DFT results

Crystal & Symmetry & Case & Method & Remark & Result \\
\hline
SiO2 on 4H-SiC(1-100) & - & O atom (bonded to 2 Si at 1.65 Å with an angle of 116°; bonded to the added Si; 1.6 Å into the amorphous SiO2 from the interface) at Si on C's site (charge 0; 0.2 Å into the amorphous SiO2 from the interface) in a stack & PBEsol ΔSCF on HSE06 geometries & atoms' shifts narrowly missed their lab check; one small model of the interface & O 1s binding energy shift with respect to the same atom without the defect -0.35 eV; initial-state part of the defect-induced O 1s BE shift (same atom, with vs. without the defect) -0.42 eV; final-state relaxation contribution to the O 1s BE shift vs. the same atom with no defect 0.07 eV \\
non-crystalline HfO$_{2}$ layer over a non-crystalline InGa$_{3}$Zn$_{2}$O$_{8}$ underlayer & - & O atom (bonded to 1 Ga at 1.79 Å and 2 Zn at 1.93 to 1.94 Å; 2.5 Å from the defect's centre; 0.5 Å into the amorphous InGa3Zn2O8 from the interface) at an O vacancy with added 2 F (charge 0; 2.4 Å into the amorphous InGa3Zn2O8 from the interface) in a stack & PBEsol ΔSCF on HSE06 geometries & atoms' shifts narrowly missed their lab check; one small model of the interface & O 1s binding energy shift relative to the average inside the defect-free amorphous InGa$_{3}$Zn$_{2}$O$_{8}$ -0.48 eV; O 1s initial-state shift with respect to the average binding energy in the interior of the amorphous InGa$_{3}$Zn$_{2}$O$_{8}$ without the defect -0.60 eV; total minus initial-state O 1s BE shift, both measured from the mean line inside the amorphous InGa$_{3}$Zn$_{2}$O$_{8}$ with the defect absent 0.12 eV \\
zircon (ZrSiO$_{4}$) & - & Y-on-Zr substitution neighboring a P-on-Si substitution, charge 0, atom: O with 1 P at 1.53 Å, 1 Zr at 2.23 Å and 1 Y at 2.44 Å, 1.5 Å from the defect & HSE06 ΔSCF on r2SCAN geometries & such values missed their lab check & O 1s XPS chemical shift relative to the defect-free host 0.91 eV \\
non-crystalline ZrO$_{2}$ layer over a non-crystalline Al$_{2}$O$_{3}$ underlayer & - & O atom (bonded to 2 Al at 1.80 to 2.07 Å and 1 Zr at 2.07 Å; 3.0 Å from the defect's centre; 0.9 Å into the amorphous Al2O3 from the interface) at interstitial H (charge -1; 3.1 Å into the amorphous Al2O3 from the interface) in a stack & r2SCAN ΔSCF on HSE06 geometries & atoms' shifts narrowly missed their lab check; one small model of the interface; includes a wider rearrangement of the stack; includes this model's interface dipole & O 1s binding energy shift relative to the average inside the defect-free amorphous ZrO$_{2}$ 0.50 eV \\
a-HfO$_{2}$-coated MoS$_{2}$ monolayer & - & O atom (bonded to 1 O at 1.46 Å and 2 Hf at 2.25 to 2.26 Å; 0.0 Å from the defect's centre; 1.5 Å into the amorphous HfO2 from the interface) at an O dangling bond (backed by three Hf) (charge +1; 1.5 Å into the amorphous HfO2 from the interface) in a stack & r2SCAN ΔSCF on HSE06+D3(BJ) geometries & atoms' shifts narrowly missed their lab check; one small model of the interface; the defect has rebonded away from its first site & O 1s binding energy shift relative to the average inside the defect-free amorphous HfO$_{2}$ 2.48 eV \\
amorphous In-Ga oxide (In:Ga = 2:1) & - & O atom (of a hydroxyl; neighbours Ga at 2.09 Å (which has 6 O), In at 2.14 Å (4 O), In at 2.26 Å (6 O); H at 0.990 Å; 0.99 Å from the defect) at two interstitial H from a split H2 (charge 0; as one H on metal and a hydroxyl; the metals nearest to either H are In at 1.8 Å, Ga at 2.6 Å, In at 2.7 Å, In at 2.7 Å and In at 2.8 Å) & HSE06 ΔSCF on r2SCAN geometries & a learned potential made the glass & O 1s core-level shift (CLS) from the mean O binding energy in the pristine film 1.81 eV \\
adsorbate-free 4H-SiC(11$\bar{2}$0) surface & - & O atom (in C2H5O; bonded to C, and to Si of the surface) of reacted EtOH (split into C2H5O (on Si) and H (on C)), θ = 0.93 nm⁻² & PBEsol ΔSCF on r2SCAN+rVV10 geometries & not checked against measurements; other products may be lower & O 1s XPS binding-energy shift relative to O bonded to H and C in gaseous ethanol -2.20 eV \\
Ir(111)-(2×2) with 0.25 ML of O in fcc sites & - & O atom (in CO; bonded to C; one of 2 alike) of reacted Cr(CO)6 (split into C4CrO4 (on Ir), CO2 (with O from the slab, with no bond to the surface) and CO (on Ir)), θ = 0.98 nm⁻² & r2SCAN ΔSCF on r2SCAN+rVV10 geometries & not checked against measurements; other products may be lower & O 1s BE shift (after adding the work function of the surface without adsorbates, reference: O attached to C in Cr(CO)$_{6}$ vapor) -2.29 eV; O 1s BE shift, initial-state part (adsorbate-free surface WF added, reference: O bonded to C in gas-phase Cr(CO)$_{6}$) 0.04 eV; electronic relaxation part of the work-function-corrected oxygen 1s XPS shift vs. O attached to C in Cr(CO)$_{6}$ vapour (Φ of the adsorbate-free surface added) -2.33 eV \\
orthorhombic Hf$_{0.5}$Zr$_{0.5}$O$_{2}$(100) film on an amorphous SiO$_{2}$ substrate & - & O atom (bonded to 1 Si at 1.73 Å, 1 Zr at 2.14 Å and 1 Hf at 2.14 Å; 5.4 Å from the defect's centre; 0.3 Å into the amorphous SiO2 from the interface) at interstitial H (charge -1; 0.4 Å into the amorphous SiO2 from the interface) in a stack & r2SCAN ΔSCF on HSE06 geometries & atoms' shifts narrowly missed their lab check; one small model of the interface; the alloy is an ordered stand-in; includes this model's interface dipole & O 1s core-level shift from the average line within undefected orthorhombic-phase Hf$_{0.5}$Zr$_{0.5}$O$_{2}$ -0.27 eV \\
amorphous 1:1:4 indium-gallium-zinc oxide & - & O atom (neighbours Ga at 1.90 Å (which has 4 O), Ga at 1.91 Å (4 O), Zn at 1.95 Å (4 O), Zn at 2.27 Å (4 O); 1.59 Å from the defect) at an O vacancy (charge +2; the missing O was bonded to 1 In, 1 Ga and 2 Zn; nearest metals Zn at 2.1 Å, Zn at 2.3 Å, Ga at 2.3 Å, In at 2.6 Å and Ga at 2.9 Å) & r2SCAN ΔSCF & not checked against measurements; a learned potential made the glass; without the cell's charged background, about 0.2 eV higher per unit of positive charge & O 1s core-level shift (CLS) from the mean O binding energy in the pristine film 1.22 eV \\
amorphous In-Ga mixed oxide with a molar In-to-Ga ratio of 1:1 & - & O atom (neighbours Ga at 1.83 Å (which has 4 O), Ga at 1.88 Å (4 O), In at 2.18 Å (6 O); 2.45 Å from the defect) at interstitial H (charge -1; as H on metal; nearest metals Ga at 1.5 Å, Ga at 2.6 Å, Ga at 2.9 Å, In at 2.9 Å and Ga at 3.0 Å) & r2SCAN ΔSCF & not checked against measurements; a learned potential made the glass; usually not the lowest form at this charge; includes a lasting rearrangement of the glass; without the cell's charged background, about 0.2 eV higher per unit of positive charge & O 1s core-level shift (CLS) from the mean O binding energy in the pristine film -0.38 eV \\
clean (010) surface of β-Ga$_{2}$O$_{3}$ & - & O atom (bonded to Mo, and to Ga of the surface) of intact adsorbed MoO2Cl2, θ = 0.73 nm⁻² & r2SCAN ΔSCF on r2SCAN+rVV10 geometries & not checked against measurements; the surface is metastable, as it has a lower form; at best metastable, as a reacted form is lower; less sure, as electrons probably drifted into a level that the hole pulls down & ΔBE(O 1s) vs. O bonded to Mo in MoO$_{2}$Cl$_{2}$(g) -1.48 eV; final-state effect on the O 1s core-electron binding energy shift from O bonded to Mo in gaseous MoO$_{2}$Cl$_{2}$ -1.45 eV \\
amorphous Ga-Zn mixed oxide with a molar Ga-to-Zn ratio of 1:1 & - & O atom (of a hydroxyl; neighbours Zn at 1.92 Å (which has 4 O), Zn at 2.11 Å (4 O), Zn at 2.21 Å (4 O); H at 0.976 Å; 0.98 Å from the defect) at interstitial H (charge +1; as a hydroxyl; nearest metals Zn at 2.4 Å, Zn at 2.4 Å, Zn at 2.4 Å, Zn at 2.7 Å and Ga at 2.7 Å) & HSE06 ΔSCF on r2SCAN geometries & a learned potential made the glass; without the cell's charged background, about 0.2 eV higher per unit of positive charge & O 1s core-level shift (CLS) from the mean O binding energy in the pristine film 1.65 eV \\
monoclinic ZrO$_{2}$ & - & Y-on-Zr substitution neighboring a Hf-on-Zr substitution, charge -1, atom: O with 2 Zr at 2.14 to 2.22 Å, 1 Hf at 2.18 Å and 1 Y at 2.25 Å, 2.2 Å from the defect & PBEsol ΔSCF on r2SCAN geometries & such values missed their lab check & O 1s core-level shift relative to the same site in the perfect crystal -0.26 eV; O 1s XPS chemical shift vs. the mean of all oxygen sites in the defect-free crystal -0.03 eV \\
amorphous 2:3:1 indium-gallium-zinc oxide & - & O atom (of a hydroxyl; neighbours Ga at 1.89 Å (which has 5 O), In at 2.10 Å (6 O), Zn at 2.27 Å (5 O); H at 0.990 Å; 0.99 Å from the defect) at interstitial H (charge +1; as a hydroxyl; nearest metals Ga at 2.4 Å, Ga at 2.5 Å, Ga at 2.6 Å, In at 2.8 Å and Zn at 2.8 Å) & HSE06 ΔSCF on r2SCAN geometries & a learned potential made the glass; without the cell's charged background, about 0.2 eV higher per unit of positive charge & O 1s core-level shift (CLS) from the mean O binding energy in the pristine film 1.22 eV \\
amorphous 4:1:1 indium-gallium-zinc oxide & - & O atom (neighbours Zn at 1.99 Å (which has 4 O), In at 2.14 Å (5 O), In at 2.23 Å (6 O), In at 2.34 Å (6 O)), pristine, quenched model 6 & HSE06 ΔSCF on r2SCAN geometries & not checked against measurements; a learned potential made the glass & O 1s core-level shift (CLS) from the mean O binding energy in the pristine film 0.03 eV \\
amorphous 1:3:6 indium-gallium-zinc oxide & - & O atom (of a hydroxyl; neighbours Ga at 1.89 Å (which has 4 O), Zn at 2.14 Å (5 O), In at 2.27 Å (5 O); H at 1.005 and 2.28 Å; 1.0 Å from the defect) at two interstitial H from a split H2 (charge 0; as one H on metal and a hydroxyl; the metals nearest to either H are Zn at 1.7 Å, Zn at 1.8 Å, Ga at 2.3 Å, Zn at 2.5 Å and In at 2.7 Å) & LAK ΔSCF on r2SCAN geometries & a learned potential made the glass & O 1s core-level shift (CLS) from the mean O binding energy in the pristine film 1.89 eV \\
bare Si(100) p(2×2) surface with tilted dimers & - & O atom (bonded to Mo, and to Si of the surface; O-Mo 1.89 Å, O-surface Si 1.68 Å) of intact adsorbed MoO2Cl2, θ = 0.85 nm⁻² & HSE06 ΔSCF on r2SCAN+rVV10 geometries & not checked against measurements; at best metastable, as a reacted form is lower; less sure, as electrons probably drifted into a level that the hole pulls down & ΔBE(O 1s) vs. O bonded to Mo in MoO$_{2}$Cl$_{2}$(g) -2.24 eV \\
amorphous HfO$_{2}$ sandwiched between TiN(001) electrodes & - & O atom (bonded to 3 Hf at 2.04 to 2.28 Å; 3.4 Å from the defect's centre; 5.2 Å into the amorphous HfO2 from the electrode's outer plane) at N on O's site (2.4 Å into the amorphous HfO2 from the electrode's outer plane) in a stack & r2SCAN ΔSCF & atoms' shifts narrowly missed their lab check; one small model of the interface; the stack has a lower, rebuilt form; includes a wider rearrangement of the stack & O 1s binding energy shift with respect to the same atom without the defect 0.52 eV \\
amorphous 2:1:1 indium-gallium-zinc oxide & - & O atom (of a hydroxyl; neighbours In at 2.18 Å (which has 5 O), In at 2.30 Å (6 O), In at 2.31 Å (5 O); H at 0.973 Å; 0.97 Å from the defect) at an O vacancy holding two H (charge +2; as one H on metal and a hydroxyl; the missing O was bonded to 1 In, 2 Ga and 1 Zn; nearest metals Ga at 1.7 Å, Zn at 2.0 Å, In at 2.2 Å, Ga at 2.9 Å and In at 3.8 Å) & HSE06 ΔSCF on r2SCAN geometries & a learned potential made the glass; without the cell's charged background, about 0.2 eV higher per unit of positive charge & O 1s core-level shift (CLS) from the mean O binding energy in the pristine film 1.61 eV \\
amorphous 1:2:1 indium-gallium-zinc oxide & - & O atom (neighbours Ga at 1.85 Å (which has 4 O), Ga at 1.86 Å (5 O), Zn at 2.08 Å (4 O); 3.37 Å from the defect) at an O vacancy with one H 3.9 Å away (charge -1; as H on metal; the missing O was bonded to 1 In and 2 Ga; the metals nearest to the vacant site are In at 1.4 Å, Ga at 1.7 Å, Zn at 2.2 Å, Ga at 2.8 Å and Zn at 3.6 Å) & LAK ΔSCF on r2SCAN geometries & not checked against measurements; a learned potential made the glass; metals trap two of the electrons, and in HSE06 such forms are almost never as stable as charge +1; without the cell's charged background, about 0.2 eV higher per unit of positive charge & O 1s core-level shift (CLS) from the mean O binding energy in the pristine film -0.09 eV \\
MgO & Fm-3m & Ga on Mg's site next to a vacancy of Mg, charge -1, atom: O with 1 Ga at 1.96 Å and 4 Mg at 2.00 to 2.15 Å, 2.0 Å from the defect & r2SCAN ΔSCF & such values missed their lab check & O 1s XPS chemical shift relative to the defect-free host -0.51 eV; O 1s BE shift due to initial-state effects, relative to the perfect lattice -0.34 eV; core-hole screening component of the oxygen 1s XPS chemical shift vs. the defect-free crystal -0.17 eV \\
amorphous In-Ga-Zn oxide (In:Ga:Zn = 1:1:2) & - & O atom (neighbours Zn at 1.90 Å (which has 4 O), Zn at 2.04 Å (4 O), In at 2.14 Å (5 O), In at 2.39 Å (6 O)), defect-free, quenched sample 8 & r2SCAN ΔSCF & not checked against measurements; a learned potential made the glass & O 1s core-level shift (CLS) from the mean O binding energy in the pristine film -0.03 eV \\
HfO$_{2}$/Si(001) stack & - & O atom (bonded to 2 Hf at 1.94 to 1.96 Å with an angle of 136°; 2.5 Å from the defect's centre; 7.0 Å into the amorphous HfO2 from the other interface) at an O vacancy (charge +2; 6.6 Å into the amorphous HfO2 from the interface) in a stack & PBEsol ΔSCF on HSE06 geometries & atoms' shifts narrowly missed their lab check; one small model of the interface & O 1s binding energy shift with respect to the same atom without the defect 0.20 eV; initial-state part of the defect-induced O 1s BE shift (same atom, with vs. without the defect) 0.23 eV; final-state relaxation contribution to the O 1s BE shift vs. the same atom with no defect -0.03 eV \\